We ran CCSD(T)//ωB97X-D3(BJ) on gaseous AsFBr2 (name: dibromofluoroarsine) (remark: not checked against measurements) and found that its adiabatic ionization energy is 10.29 eV, its vertical electron affinity is 0.26 eV, its adiabatic electron affinity is 1.81 eV and its anion vertical detachment energy is 3.79 eV. When the elementary step CH3CHCH2* → CH2CHCH2* + H* at the Co/Si-terminated (100) surface of CoSi is calculated with RPBE//rev-vdW-DF2 (remark: not checked against measurements), the reaction energy (each species adsorbed separately) is 0.23 eV. We ran CCSD(T)//ωB97X-D3(BJ) on Si(OH)3⁻ formation by electron attachment to gas-phase SiF(OH)3 with loss of a neutral fluorine atom (remark: not checked against measurements) and found that its thermochemical threshold energy at 0 K is 5.74 eV. When a C atom (in C2H5S; bonded to 3 H and C) of reacted EtSH (split into C2H5S (on Hf) and H (on O)) on pristine monoclinic HfO2(001) (surface coverage 0.95 nm⁻²) is calculated with PBEsol ΔSCF on r2SCAN+rVV10 geometries (remark: not checked against measurements; the surface is metastable, as it has a lower form; other products may be lower), the core-level C 1s binding-energy shift (relative to C bonded to 3 H and C in gaseous EtSH) is -0.74 eV. We ran r2SCAN+rVV10 on the band of the Ge-O stretch of O bonded to Ge and Hf (mixed with the Hf-O stretch of O bonded to Ge and Hf; one mode per cell) at the reacting site after the step O-H* + HfCl4 → O-HfCl3* + HCl on Ge(100)-(2×1), with one OH and one H on each dimer, and every OH on the same side of the row (1.3 nm² cell) (remark: the product may have lower forms) and found that its mean length of the stretching bonds is 1.804 Å, its Cartesian force constant between the bond's two atoms (along the bond) is 16.2 eV/Å² and its share of the named motion in the band is 41 %. We ran rev-vdW-DF2 on BH3 adsorbed on Rh(111) precovered with 23.8 B per nm² (1.01 nm² cell) (remark: the surface itself rearranges; the layer rearranges into a lower form than its reference; an adsorbed state may be short-lived; the layer has a lower arrangement that the search missed) and found that its net Bader charge on the adsorbate is -0.33 e, its work function change on adsorption is 0.18 eV and its highest harmonic wavenumber of the adsorbate is 2534 cm-1. We ran r2SCAN+rVV10 on AlN (wurtzite), Ca content 25% and Ta content 12.5% of cation sites (zero pressure, one Al30Ca12Ta6N48 SQS) and found that its longitudinal sound speed along c at open circuit is 6.47 km/s. We ran r2SCAN+rVV10 on t-phase HfO2 (P42/nmc) doped with 3.12% Ta (cation-site basis) and 1.56% N (anion-site basis) (zero pressure, one Hf31TaO63N SQS) (remark: this method missed its lab check; the tetragonal cell is distorted, and is tetragonal only on average; the cell is held, and may deform if free; functionals disagree widely; the atoms moved further after the cell was relaxed, which leaves some stress) and found that its mean static permittivity (at fixed strain) is 35.4, its lowest principal static permittivity (at fixed strain) is 18.3, its middle principal static permittivity (at fixed strain) is 35.6 and its highest principal static permittivity (at fixed strain) is 52.4. We ran PBE0-D3(BJ)//ωB97X-D3(BJ) on the gas-phase dissociative ionization e⁻ + CoCl2(tmeda) → CoCl2 + tmeda⁺ + 2 e⁻ (tmeda: tetramethylethylenediamine) (remark: not checked against measurements) and found that its thermochemical threshold energy at 0 K is 9.04 eV. When substitutional S on the Al site at the Σ5(310)[001] symmetric tilt grain boundary of CsCl-type RuAl (GB solute coverage = 3.55 atoms nm⁻²) is calculated with r2SCAN, the shortest S-Ru distance is 2.31 Å, the shortest S-Al distance is 2.50 Å, the Bader charge of the S solute is -0.87 e and the expansion normal to the boundary, relative to the clean one is 0.03 Å. We ran RPBE//r2SCAN+rVV10 on the reaction 1/2 S2(g) → S(surface) on Cu(110) slab, initially bare, with S surface coverage of 8.4 atoms per square nanometre (0.72 nm² surface cell) (remark: r2SCAN+rVV10 missed its lab check; a rebuilt layer, which a real surface needn't reach) and found that its mean reaction energy (from zero up to this coverage) is -1.52 eV and its mean reaction energy (from 5.6 per nm² up to this coverage) is -0.71 eV. We ran CCSD(T)//ωB97X-D3(BJ) on the gas-phase dissociative electron attachment e⁻ + AsH2(NEt2) → AsH2⁻ + NEt2 (remark: not checked against measurements) and found that its thermochemical threshold energy at 0 K is 1.02 eV. We ran transition-state theory on r2SCAN+rVV10 on one N2 molecule in a-SiBCN containing 8 at.% H (Si28B24N54C8H10 cell) (bottleneck of a single cell, ring of 8 Si + 3 B + 11 N, center 1.91 Å from nearest unperturbed host atom, min. contact N–H 2.21 Å) (remark: not checked against measurements; the glass is a bond-switching model; for the intact gas, which may also react with the glass; uncertain by an order of magnitude or more; a real film may be far more permeable) and found that its log10 of the permeability in mol/(m s Pa) (that cell's, dilute gas, 25 °C) is -36.2, its log10 of the permeability in mol/(m s Pa) (that cell's, dilute gas, 200 °C) is -28.4 and its log10 of the permeability in mol/(m s Pa) (that cell's, dilute gas, 400 °C) is -24.5. When a free-standing (10-10) slab, 0.7 nm thick, of Ru in P63/mmc, no. 194 (6 atomic layers, Ru termination top and bottom, bulk-truncated d_12 = 0.78 Å) is calculated with PBEsol on rescaled r2SCAN geometries (remark: not checked against measurements), the excess energy over the bulk crystal (0 K) is 0.802 eV/atom and the excess energy per nominal surface area (0 K) is 3.38 J/m². When Al(CH3)3F adsorbed on the Al-terminated Al3Ta(110) surface is calculated with rev-vdW-DF2, the shortest bond from adsorbate F to surface Al is 1.80 Å, the longest Al-C bond length within the adsorbate is 2.01 Å and the Al-F bond length within the adsorbate is 1.91 Å. When solid Ga(C4H10NO)(Me)2 (C4H10NO has SMILES CNCCC[O-]) (molecular solid, space group P21, 2 formula units in the primitive cell) is calculated with rev-vdW-DF2 (remark: this method missed its lab check on differences between like compounds), the change in zero-point energy on sublimation is -4.5 kJ/mol. When the Mn–Y pair (neutral atoms, isolated) (lowest-lying electronic state obtained) is calculated with scalar-relativistic r2SCAN, the highest occupied orbital energy (1.2 Å apart) is -3.25 eV, the highest occupied orbital energy (1.3 Å apart) is -2.67 eV, the highest occupied orbital energy (1.4 Å apart) is -2.29 eV, the highest occupied orbital energy (1.5 Å apart) is -3.09 eV, the highest occupied orbital energy (1.6 Å apart) is -3.30 eV and the highest occupied orbital energy (1.8 Å apart) is -3.24 eV. We ran r2SCAN on Si3N4 in P63/m, no. 176 (β-Si3N4 structure, uniaxial strain perpendicular to (0001), in-plane lattice parameters fixed) and found that its lowest phonon frequency (over a small supercell's wavevectors without the translations, negative if imaginary, at 21% tensile strain) is 4.62 THz. We ran r2SCAN+rVV10 on Sn(NMe2)4 adsorbed on bare Si(100), with buckled dimers (p(2×2)) (associative (non-dissociative) adsorption at 0.85 nm⁻²) (remark: this method missed its lab check; at best metastable, as a reacted form is lower in r2SCAN+rVV10) and found that its adsorption energy (negative if bound) is -2.04 eV. When In-doped zinc-blende AlN (25% of cations replaced) (zero pressure, one Al36In12N48 SQS) is calculated with PBEsol (remark: not checked against measurements), the energy relative to the wurtzite phase is -59.8 meV per formula unit. When H2 on O-precovered Mo(110) (10.7 O/nm²) (surface cell area 1.12 nm²) is calculated with RPBE//rev-vdW-DF2 (remark: the same calculation in rev-vdW-DF2 missed its lab check on clean surfaces; it may split as it lands; the layer has a lower arrangement that the search missed), the change in adsorption energy from the clean surface (positive if weaker) is 0.22 eV. When the aqueous cleavage of the Ga-N bond of [Ga(OH)3-NH2]⁻ (a cluster model of GaN in an alkali) by F⁻ (plus 3 explicit H2O, etchant conc. 1 M, route beginning with attachment of the incoming group to the metal) is calculated with ωB97M-V/SMD//B3LYP-D4 (remark: this method missed its lab check; the change with temperature is unreliable; continuum solvation is poor at so high a charge; the metal has fewer neighbors than in many solids, so may react far more easily than its film; the metal may hold too few waters; ωB97M-V's barriers on metals are below measured ones), the Gibbs energy barrier at 80 °C (largest rise from the reactants or any minimum reached first) is 59.9 kJ/mol and the log10 of the Eyring rate per bond in s⁻¹ (80 °C, 1 mol/L of etchant) is 4.0. We ran r2SCAN on Zr2Ir in I4/mcm, no. 140 (r²SCAN geometry) (remark: the lattice has imaginary phonons at 295 K in one or more functionals) and found that its ballistic conductance per area (across the (001) plane) is 0.521 ×10¹⁵ S/m², its ballistic conductance per area (across the (100) plane) is 0.506 ×10¹⁵ S/m², its ballistic conductance per area (across the (110) plane) is 0.507 ×10¹⁵ S/m², its ballistic conductance per area (across the (101) plane) is 0.541 ×10¹⁵ S/m² and its ballistic conductance per area (across the (111) plane) is 0.536 ×10¹⁵ S/m². When the reaction Al-O + H2O → Al-OH + H-O of one molecule with one Al-O bond in Zr2Al2O7 glass (for a representative 1.82 Å bond between the Al under attack (bound to 5 O) and the leaving-group O (bound to 1 Al and 2 Zr, at 108° and 136° to the bond)) is calculated with r2SCAN+rVV10 (remark: barely checked against measurements; a learned potential made the glass; other bonds change too; probably about 0.2 eV too low, to judge by coupled cluster on molecules; the search is unsure in glasses with a metal; includes the molecule's move from another atom, where it may react more easily; next to no barrier is left with zero-point energy; the attacked bond doesn't fully break; a higher saddle may lie on the way), the activation barrier (from the molecule's lowest state beside the bond) is 0.09 eV.